Relaxed structures from a DFT study of an SnS-type monolayer of SnS; at -2% strain along the armchair axis with the other axis held

They can include metastable forms, forms that only their symmetry keeps from distorting, and reference structures, such as a clean host or a free molecule. Many lattices were held, and may come from another functional.

A free-standing sheet (2 S and 2 Sn atoms), relaxed in r2SCAN+rVV10:
4
Lattice="4.2492 0 0 0 3.9647 0 0 0 17" pbc="T T F"
S 1.024 0 6.903
Sn 2.527 1.982 7.614
Sn 4.233 0 9.386
S 1.487 1.982 10.097

A free-standing sheet (2 S and 2 Sn atoms), relaxed in r2SCAN:
4
Lattice="4.3951 0 0 0 3.9464 0 0 0 17" pbc="T T F"
S 1.081 0 6.915
Sn 2.59 1.973 7.645
Sn 0.007 0 9.355
S 1.516 1.973 10.085

A free-standing sheet (2 S and 2 Sn atoms), relaxed in PBEsol:
4
Lattice="4.0062 0 0 0 4.0447 0 0 0 17" pbc="T T F"
S 0.893 0 6.91
Sn 2.416 2.022 7.538
Sn 3.958 0 9.462
S 1.475 2.022 10.09

A free-standing sheet (2 S and 2 Sn atoms), relaxed in LDA:
4
Lattice="3.9473 0 0 0 4.0012 0 0 0 17" pbc="T T F"
S 0.865 0 6.919
Sn 2.395 2.001 7.524
Sn 3.885 0 9.476
S 1.467 2.001 10.081
